r2SCAN+rVV10 run on Sc₂SeTe₂ (space group No. 166) finished: mass per unit volume = 5.13 g cm⁻³, formation energy ΔEcp relative to the most competing phases = 72 meV atom⁻¹, atomisation energy per atom = 4.78 eV per atom
r2SCAN meta-GGA run on AgAs₃Si₂ (space group No. 44) finished: mass per unit volume = 4.84 g cm⁻³, formation energy ΔEcp relative to the most competing phases = 74 meV atom⁻¹, atomisation energy per atom = 3.49 eV per atom, total density of states (TDOS) at EF = 0.06 per eV per atom
r2SCAN meta-GGA run on LaZnO (space group R-3m) finished: mass per unit volume = 6.00 g cm⁻³, formation energy ΔEcp relative to the most competing phases = 124 meV atom⁻¹, atomisation energy per atom = 4.84 eV per atom, total density of states (TDOS) at EF = 0.30 per eV per atom
r2SCAN+U run on B₂GeNiO₆ (space group No. 148) finished: mass per unit volume = 4.82 g cm⁻³, formation energy ΔEcp relative to the most competing phases = -12 meV atom⁻¹
r2SCAN meta-GGA run on MgPtSn (space group P-62m) finished: mass per unit volume = 9.78 g cm⁻³, formation energy ΔEcp relative to the most competing phases = 86 meV atom⁻¹, atomisation energy per atom = 4.20 eV per atom, total density of states (TDOS) at EF = 0.32 per eV per atom
r2SCAN meta-GGA run on Mg₄RhPd intermetallic (space group No. 125) finished: mass per unit volume = 4.56 g cm⁻³, formation energy ΔEcp relative to the most competing phases = 13 meV atom⁻¹, atomisation energy per atom = 3.20 eV per atom, total density of states (TDOS) at EF = 0.30 per eV per atom
r2SCAN meta-GGA run on Ba(IO₃)₂·H₂O (space group No. 2) finished: mass per unit volume = 4.67 g cm⁻³, formation energy ΔEcp relative to the most competing phases = 0 meV atom⁻¹, atomisation energy per atom = 3.54 eV per atom [observed: Ba(IO3)2(H2O) (phase not stated): density 4.657 g/cm³ (291 K, monoclinic)]
r2SCAN meta-GGA run on Ga₃O₆Si (space group No. 148) finished: mass per unit volume = 5.50 g cm⁻³, formation energy ΔEcp relative to the most competing phases = 332 meV atom⁻¹, atomisation energy per atom = 5.00 eV per atom, total density of states (TDOS) at EF = 0.14 per eV per atom
r2SCAN meta-GGA run on CaTeO3 (space group P63mc) finished: mass per unit volume = 3.78 g cm⁻³, formation energy ΔEcp relative to the most competing phases = 76 meV atom⁻¹, atomisation energy per atom = 4.63 eV per atom
r2SCAN meta-GGA run on Ga12O17F (space group Cm) finished: mass per unit volume = 5.80 g cm⁻³, atomisation energy per atom = 4.82 eV per atom, total density of states (TDOS) at EF = 0.037 per eV per atom
r2SCAN meta-GGA run on S₃Sc₃Se (space group No. 8) finished: mass per unit volume = 3.55 g cm⁻³, formation energy ΔEcp relative to the most competing phases = 4 meV atom⁻¹, atomisation energy per atom = 5.49 eV per atom, total density of states (TDOS) at EF = 0.30 per eV per atom
r2SCAN meta-GGA run on Cu₃GeO₄ (space group No. 160) finished: mass per unit volume = 5.82 g cm⁻³, formation energy ΔEcp relative to the most competing phases = 108 meV atom⁻¹, atomisation energy per atom = 4.33 eV per atom, total density of states (TDOS) at EF = 0.24 per eV per atom
r2SCAN+rVV10 run on sodium palladium hydride Na₂PdH₄ (space group No. 139) finished: mass per unit volume = 2.93 g cm⁻³, formation energy ΔEcp relative to the most competing phases = -4 meV atom⁻¹, atomisation energy per atom = 2.60 eV per atom
r2SCAN+U+rVV10 run on F₈GeV (space group No. 53) finished: mass per unit volume = 3.87 g cm⁻³, formation energy ΔEcp relative to the most competing phases = 10 meV atom⁻¹
r2SCAN meta-GGA run on KYHf3CN4 (space group R3m) finished: mass per unit volume = 8.80 g cm⁻³, formation energy ΔEcp relative to the most competing phases = 89 meV atom⁻¹, atomisation energy per atom = 6.59 eV per atom
r2SCAN+U run on NO₁₄SbW₃ (space group No. 166) finished: mass per unit volume = 5.56 g cm⁻³, formation energy ΔEcp relative to the most competing phases = 54 meV atom⁻¹